cubic La2O3 (Ia-3), interstitial Na / hybrid DFT (HSE06) / dNN(Na–O) at q = 0 2.37 Å